[RPBE//rev-vdW-DF2] the reaction Al(C2H5)3* → Al(C2H5)2* + C2H5* on Al/Ir-terminated IrAl(110) precovered with 2.9 CH2CHCH2 per nm², 1.02 nm² cell (remark: an adsorbed state may be short-lived; it may split as it lands; the barrier may be too high, as the path starts above the reactants' lowest state; the layer rearranges into a higher form than its reference, and a lower one may exist; no saddle was found on the path; the reactant is unbound in this method, so this means little): barrier along the proposed path, relative to the adsorbed reactant = 1.36 eV
[rev-vdW-DF2] the reaction WOF* → WF* + O* on Si-terminated tetragonal WSi2(112) precovered with 9.6 O per nm², 1.24 nm² cell (remark: the layer has a lower arrangement that the search missed; the barrier may be too high, as the path starts above the reactants' lowest state; the saddle has no imaginary mode on a rigid slab; the surface itself rearranges; the layer rearranges into a higher form than its reference, and a lower one may exist; the search may have missed a lower arrangement of the layer; may include a further rebuilding of the surface; the barrier may be too low, as DFT didn't follow the whole path): length of the breaking W-O bond in the transition state = 2.12 Å, Bader charge on the adsorbate in the transition state (net) = -0.91 e, zero-point vibrational energy correction to the forward reaction barrier = -0.02 eV
[r2SCAN] non-crystalline In-Ga oxide of metal composition In:Ga = 1:2, In atom (neighbours O at 2.10, 2.14, 2.16, 2.43 and 2.44 Å; nearest metal Ga at 2.90 Å; 3.36 Å from the defect) with the most spin in its sphere at an O vacancy holding one H (charge 0; as H on metal; the missing O was bonded to 1 In and 2 Ga; nearest metals Ga at 1.7 Å, Ga at 1.9 Å, Ga at 3.0 Å, Ga at 3.2 Å and In at 3.3 Å) (remark: not checked against measurements; a learned potential made the glass; it may ionize in a larger cell; this method's Ga and In couplings were 30 to 70% too small in two measured radicals; the isotropic part lacks core polarization; this form is never the stable one in HSE06): isotropic hyperfine interaction with the indium-115 nucleus = 2703 MHz, ¹¹⁵In HFCC (smallest-magnitude principal component) = 2649 MHz, ¹¹⁵In hyperfine coupling tensor principal component (intermediate in magnitude) = 2656 MHz, principal value of A(¹¹⁵In) with the largest magnitude = 2805 MHz
[ωB97M-V/SMD//B3LYP-D4] the second intermediate in the aqueous cleavage of the Ge-Ge bond of Ge(GeH3)(OH)2-GeH3 (a cluster model of germanium) by F⁻, 4 further explicit waters, etchant at 1 mol/L, associative path; at this point: with the bond broken and a new group on the center: charge of the central Ge in Knizia's intrinsic atomic orbital scheme = 1.38 e, intrinsic atomic orbital (IAO) charge of the departing germanium = -0.38 e, Wiberg bond index of the newly formed Ge–F bond = 0.60
[LC-ωPBE-D3(BJ)/SMD//B3LYP-D4] OH⁻-mediated Si–O bond scission in aqueous SiF3-OSn(OH)3 (a molecular model of tin silicate), plus 3 explicit H2O, etchant conc. 1 M, proceeding associatively (remark: this method missed its lab check; includes the metal's uptake of water; the metal may hold too few waters; forms with a further bridge, which can be much lower, were left out): Int3 adduct free energy vs. free reactants (25 °C) = -102.5 kJ/mol, Gibbs free energy of the fourth intermediate (adduct) relative to the separated reactants at 25 °C = -100.7 kJ/mol, Gibbs energy change from the separated reactants to the fifth transition state (Si–O bond rupture) at 25 °C = -71.7 kJ/mol, product-complex free energy at 25 °C, referenced to the free reactants = -96.5 kJ/mol
[r2SCAN+rVV10//rev-vdW-DF2] dissociation of adsorbed SiHCl3 into adsorbed SiHCl2 and Cl on the Si-terminated C54-TiSi2(111) surface precovered with 3.7 N(CH3)2/nm², surface cell area 1.36 nm² (remark: the same calculation in rev-vdW-DF2 missed its lab check on clean surfaces' barriers; the barrier may be too high, as the path starts above the reactants' lowest state; the surface itself rearranges; only an estimate, as no saddle converged; it binds differently on the clean surface): transition-state destabilization relative to the clean surface, both energies referenced to the gas (positive = less stable) = 0.40 eV
[transition-state theory on RPBE//r2SCAN+rVV10] Si(100)-(2×1) fully terminated by H–Si–Si–NH2 dimers, all oriented the same way along the row, reaction N-H* + AlCl3 → N-AlCl2* + HCl (first ligand exchange), 1.18 nm² supercell (remark: r2SCAN+rVV10 missed its lab check on barriers; the saddle may be that of another motion; this method's largest rise lies between other states): log10 surface reaction rate constant (s⁻¹, from the adsorbed state, 100 °C) = 2.7, log10 surface reaction rate constant (s⁻¹, from the adsorbed state, 200 °C) = 5.0, log10 surface reaction rate constant (s⁻¹, from the adsorbed state, 300 °C) = 6.6, log10 surface reaction rate constant (s⁻¹, from the adsorbed state, 400 °C) = 7.6
[r2SCAN ΔSCF] zinc-blende GaP [F-43m], O on P's site next to O on P's site, charge -2, atom: O with 3 Ga at 1.88 to 2.01 Å, part of the defect (remark: such values missed their lab check; one k-point can split like atoms by about 0.3 eV): O 1s core-level binding energy shift relative to substitutional O on the P site in charge state +1 = -2.08 eV, O 1s initial-state CLS vs. O_P (q = +1) = -2.21 eV, final-state contribution to the O 1s core-level shift relative to O on the P site in charge state +1 = 0.13 eV
[r2SCAN on HSE06 geometries] HfZrO4 [Pc], Al on Zr's site next to W on Hf's site, polar orthorhombic phase, Hf and Zr in alternate (001) planes, charge +2, spin 1/2, about C1 symmetry, nucleus: Hf with 7 O at 2.00 to 2.31 Å, 2.28 Å from the atom with the most spin: integrated spin magnetization in the atom's Voronoi volume = -0.007 electrons
[r2SCAN+rVV10 on rev-vdW-DF2 geometries] bare (111)-oriented gold surface, ordered monolayer of the thiol C11H24OS (R-SH → RS* + ½ H2, R = 11-hydroxyundecyl) (remark: this kind of calculation missed its lab check; without the metal adatoms that real thiolates bind; without the herringbone reconstruction): grafting density σ with minimum energy per molecule (σ = 3.92, 4.58 or 5.49) = 4.58 molecules/nm²
[r2SCAN on r2SCAN+rVV10 geometries] clean anatase TiO2(101), C atom (bonded to 2 O and C) of intact adsorbed EtCOOH, adsorbate coverage of 0.86 per nm² (remark: less sure, as electrons probably drifted into a level that the hole pulls down): Q_Bader of C (final state, incl. core-hole charge) = 0.51 e, gain in QTAIM electron population of the adsorbate due to the core hole (exaggerates the charge transfer) = 0.23
[rev-vdW-DF2] the reaction CHCHCCHCH* → CHCHCCHC* + H* on Al-terminated NiAl(100): length of the breaking C-H bond in the transition state = 1.65 Å, ν‡ (magnitude of the imaginary frequency, fixed slab) = 927 cm⁻¹, Bader charge on the adsorbate in the transition state (net) = -3.85 e, zero-point vibrational energy correction to the forward reaction barrier = -0.16 eV